PbGe₁₂Si₁₁O₄₈ [C2] by r²SCAN -> ΔEf -2.26 eV/atom
Mo3ReSi8 [P4/mmm] by r²SCAN -> ΔEf -0.42 eV/atom
Cd₇MoAs₁₅Se [P1] by r2SCAN+rVV10 -> ΔEf -0.01 eV/atom
In₂RbCsS₄ [C2/c] by r²SCAN -> ΔEf -1.19 eV/atom
InPd₂Zr₃N [Fd3̄m] by GGA-PBEsol -> ΔEf -1.06 eV/atom
AgHfTi2S6 [P-31m] by r²SCAN -> ΔEf -1.42 eV/atom
Fe₂NiAsTe₂ [P2₁/m] by r²SCAN -> ΔEf -0.10 eV/atom
V₄Mg₂LiB₁₀F₂ [R3̄m], no spin by r²SCAN -> ΔEf -1.05 eV/atom
MnP-type RhAs by HSE -> ΔEf -0.69 eV/atom
Ge₃Nb₁₄N₁₂ [P6̄m2] by GGA-PBEsol -> ΔEf -1.10 eV/atom
PdSe [P42/mmc] by HSE -> ΔEf -0.49 eV/atom
ZnO [P3m1] by HSE -> ΔEf -1.51 eV/atom [experiment: ZnO (P63mc): formation enthalpy = -83.17 kcal/mol (powder, 298 K, inactive, BET 0.5 m2/g)]
AuSn3Se2 [I4/mmm] by r2SCAN+rVV10 -> ΔEf -0.32 eV/atom
Sc₂Ge₃Br [Cmcm] by r2SCAN+rVV10 -> ΔEf -0.89 eV/atom
Cu₂Pd₅Ge [Pbam] by r²SCAN -> ΔEf -0.29 eV/atom
Zn3Rh2GeO8 [C2/m] by r²SCAN -> ΔEf -1.45 eV/atom